Crystal  Case  Theory  Remark  Molecular adsorption energy (negative if bound) [eV]
bare W(110)  tetrakis(dimethylamido)hafnium adsorbed on a full inhibitor layer of benzaldehyde (bound by benzaldehyde → C7H5O* + ½ H2; 2.0 per nm²), less one molecule per cell,, 1.48 nm² cell  rev-vdW-DF2//r2SCAN+rVV10  not checked against measurements  -1.92
amorphous Si₃N₄ with surface densities of 4.3 NH₂ and 4.3 NH per nm²  MoCl5 adsorbed on a full inhibitor layer of benzoic acid (bound by PhCOOH + NH2* → C7H5O2* + NH3; 4.3 per nm²), less one molecule per cell,, 1.16 nm² cell  r2SCAN+rVV10  not checked against measurements; one patch of a glass that a learned potential made; the slab has a lower form  -0.68
a-SiO₂ with an OH site density of 4.1 sites/nm²  HfI4 adsorbed on a full inhibitor layer of trimethoxy(propyl)silane (bound by Si(nPr)(OMe)3 + H* → SiC5H13O2* + CH4O; 2.8 per nm²), 1.45 nm² cell  r2SCAN+rVV10  not checked against measurements; one patch of a glass that a learned potential made; the slab has a lower form  -0.51
clean Ru(0001) surface  H2 adsorbed on a full inhibitor layer of hexafluoroacetylacetone (enol) (bound by Hhfac → C5HO2F6* + ½ H2; 2.5 per nm²), 1.57 nm² cell  RPBE//r2SCAN+rVV10  r2SCAN+rVV10 missed its lab check on layers' densities and losses; the adsorbed molecule has a nearly broken bond  -0.13